We ran ωB97M-V//ωB97X-D3(BJ) on gaseous Ru(CO)5 (name: pentacarbonylruthenium) and found that its C 2p share of the extra electron's orbital in the relaxed anion is 43 %, its O 2p share of the extra electron's orbital in the relaxed anion is 23 %, its Ru 4d share of the extra electron's orbital in the relaxed anion is 17 %, its C 2s share of the extra electron's orbital in the relaxed anion is 12 %, its share of the extra electron's orbital in the relaxed anion that lies outside the free atoms' occupied shells is 5 % and its root-mean-square radius of the extra electron's orbital in the relaxed anion is 1.9 Å.
We ran optB88-vdW//rev-vdW-DF2 on cleavage of chlorine from surface-bound AlCl4, with AlCl3 and Cl both staying adsorbed, on Al3Ta(110) terminated by aluminum (remark: the same calculation in rev-vdW-DF2 missed its lab check) and found that its activation barrier from the adsorbed reactant is 0.05 eV.
When Al(iBu)3 adsorbed on α-cristobalite SiO2(101) with 4.9 single silanols per nm² (coverage 0.61 per nm², intact) is calculated with r2SCAN+rVV10, the deformation energy of the surface is 0.33 eV, the deformation energy of the adsorbate is 0.29 eV, the interaction energy of the deformed adsorbate and surface is -2.06 eV and the nonlocal dispersion term of the adsorption energy is -0.58 eV.
We ran DD-RSH-CAM on sodium incorporated on the aluminum sublattice in zinc-blende aluminum phosphide and found that its transition level above valence band (+1/0) is 0.33 eV, its transition level below conduction band (+1/0) is 2.16 eV, its transition level above valence band (0/-1) is 1.06 eV, its transition level below conduction band (0/-1) is 1.43 eV, its transition level above valence band (-1/-2) is 1.31 eV and its transition level below conduction band (-1/-2) is 1.18 eV.
We ran RPBE//rev-vdW-DF2 on cyclo[C(CH2CH3)(SiH)CHCHCHCH] adsorbed on Si-terminated IrSi(011) (axes b < a < c) (remark: the same calculation in rev-vdW-DF2 missed its lab check) and found that its formation energy (against CH4(g), SiH4(g) and H2(g)) is 7.28 eV.
We ran r²SCAN on a free-standing 0.45 nm diameter [100] nanowire of PtSi (Pnma) (6 atoms per repeat, as Pt3Si3) (remark: partly reconstructed from the ideal cut) and found that its mean change in bond length on relaxing from the ideal cut is -2.1 % and its largest distance between nuclei across the wire is 4.5 Å.
When gaseous Zn(OH)2 (name: dihydroxozinc) is calculated with ωB97M-V//ωB97X-D3(BJ), the change in the cation's energy on relaxing from the neutral's geometry is -0.29 eV.
We ran scalar-relativistic CCSD(T) on an isolated system of one neutral zinc atom and one neutral iodine atom (lowest electronic state found, relative to the separate atoms) (remark: not checked against measurements) and found that its interaction energy (1.3 Å apart) is 44.47 eV, its interaction energy (1.4 Å apart) is 28.96 eV, its interaction energy (1.5 Å apart) is 18.70 eV, its interaction energy (1.6 Å apart) is 11.82 eV, its interaction energy (1.8 Å apart) is 4.063 eV and its interaction energy (2 Å apart) is 0.613 eV.
We ran harmonic transition-state theory on RPBE//rev-vdW-DF2 on the step in which adsorbed CH2CHCHCO and adsorbed O react to give adsorbed CHCHCHCO and adsorbed OH on Rh(111) and found that its log10 of the forward rate constant in s⁻¹ (200 °C, per site at unit coverages) is -3.3, its log10 of the forward rate constant in s⁻¹ (300 °C, per site at unit coverages) is -0.4, its log10 of the forward rate constant in s⁻¹ (400 °C, per site at unit coverages) is 1.6 and its log10 of the backward rate constant in s⁻¹ (300 °C, per site at unit coverages) is 2.7.
We ran transition-state theory on HSE06-D3(BJ)//r2SCAN+rVV10 on the reaction [C5H13O2Si]* + Ru(EtCp)2 → EtCp* + [C5H13O2Si]Ru(EtCp)* (Ru(EtCp)2 = bis(ethylcyclopentadienyl)ruthenium) at a full inhibitor layer of trimethoxy(propyl)silane (bound by Si(nPr)(OMe)3 + H* → SiC5H13O2* + CH4O; 2.3 per nm²) on m-ZrO2(-111) hydroxylated with 4.5 bridging OH nm⁻² (1.33 nm² cell, gas at 10 Pa) (remark: not checked against measurements; from a constrained structure, not a true saddle; its electronic state is in doubt; with estimated vibrations) and found that its log10 of the rate constant of the reaction from the adsorbed state in s⁻¹ (250 °C) is -40.3.
When bis(acetylacetonato)dioxomolybdenum adsorbed on a full inhibitor layer of acetylacetone (enol) (bound by Hacac → C5H7O2* + ½ H2; 3.3 per nm²) on clean Mo(110) surface (1.54 nm² cell) is calculated with r2SCAN+rVV10 (remark: not checked against measurements), the molecular adsorption energy (negative if bound) is -0.89 eV.
We ran r2SCAN + T-matrix and Boltzmann transport on Al on C's site in 4H-SiC (P63mc) (4H polytype, hexagonal (h) C site, charge -1, no free-carrier scattering, 1e20 defects/cm³, averaged over directions) (remark: this method missed its lab check on dopants that give free carriers; the defect's scattering is probably a little low) and found that its lattice thermal conductivity at 300 K (with only the defect's force-constant change) is 228 W/(m K).
When an isolated system of one neutral sodium atom and one neutral gold atom (lowest electronic state found, spin-unrestricted) is calculated with scalar-relativistic r2SCAN, the net number of unpaired spins (0.25 Å apart) is 0.00, the net number of unpaired spins (0.3 Å apart) is 2, the net number of unpaired spins (0.35 Å apart) is 2, the net number of unpaired spins (0.4 Å apart) is 2, the net number of unpaired spins (0.45 Å apart) is 2 and the net number of unpaired spins (0.5 Å apart) is 2.
When GaN:Ti with compensating cation vacancies, layered hexagonal with the layers fixed flat, cation-site fractions 12.5% Ti and 4.17% vacant (stress-free, one quasi-random Ga40Ti6N48 cell) is calculated with HSE06 on r2SCAN+rVV10 geometries (remark: not checked against measurements), the energy relative to the wurtzite phase is 342.7 meV per formula unit.
When CH2CO adsorbed on Ir(111) is calculated with optB88-vdW//rev-vdW-DF2 (remark: the same calculation in rev-vdW-DF2 missed its lab check), the adsorption energy (negative if bound) is -1.75 eV and the formation energy (against CH4(g), H2O(g) and H2(g)) is 2.03 eV.
We ran ωB97M-V/SMD//B3LYP-D4 on Si–C bond cleavage by aqueous HF2⁻ in the low-k organosilicate cluster model SiF3-CH3 (3 further explicit waters, etchant at 1 mol/L, associative path) (remark: this method missed its lab check; the change with temperature is unreliable) and found that its Gibbs energy barrier at 80 °C (largest rise from the reactants or any minimum reached first) is 118.0 kJ/mol and its log10 of the Eyring rate per bond in s⁻¹ (80 °C, 1 mol/L of etchant) is -4.6.